Computed values

* one H adatom on adsorbate-free wurtzite ZnO(10-10): transition-state theory on r2SCAN+rVV10 (remark: this method missed its lab check on barriers; may depend on the cell and k-mesh) jump rate per path in the next-easiest direction after the easiest at 25 °C 7.6e-14 s⁻¹, jump rate per path in the next-easiest direction after the easiest at 100 °C 1.6e-08 s⁻¹, jump rate per path in the next-easiest direction after the easiest at 250 °C 0.020 s⁻¹, jump rate per path in the next-easiest direction after the easiest at 400 °C 52 s⁻¹
* polar orthorhombic (Pca21) ZrO2 with In on 6.25% of the cation sites and compensating vacancies on 1.56% of the O sites, (111) thin film, +2% epitaxial strain, one Zr30In2O63 SQS supercell, lowest unconstrained path found for ferroelectric switching of 32 f.u.: r2SCAN+rVV10 V/N_cation at the transition state 34.55 Å3, calculated band gap (at the transition state) 3.9 eV
* 2H-aluminum nitride, complex of Be replacing Al and a H interstitial (Be_Al–H_i), overall spin moment 1 μB when the defect charge is -1, 0 μB when it is -2: DFT (r2SCAN) (remark: one charge is never the lowest (negative U); the pair isn't bound at some charges) configuration coordinate displacement ΔQ for the -1/-2 transition 1.44 amu^½ Å, maximum atomic displacement between charge states -1 and -2 0.29 Å
* bare Ru(10-10), ordered monolayer of the thiol C12H26S (R-SH → RS* + ½ H2, R = dodecyl), 4.36 molecules per nm², 1 per cell: rev-vdW-DF2 number of gauche defects in the tails 0 per cell, mean number of surface anchoring bonds 2 per molecule, average S–Ru bond length (molecule–surface) 2.35 Å